Computed values

crystal & case & functional & quadrupole coupling eQVzz/h of ²⁷Al [MHz] & net spin on the atom (in its Voronoi cell) [electrons] \\
\hline
wurtzite AlN & titanium–carbon complex (Ti_Al–C_N), charge +1, spin 1/2, about C3v symmetry, nucleus: Al with 3 N at 1.87 to 1.89 Å and 1 C at 1.98 Å, 1.98 Å from the atom with the most spin, mean of 3 alike & PBEsol on HSE06 geometries & 3.61 & 0.008 \\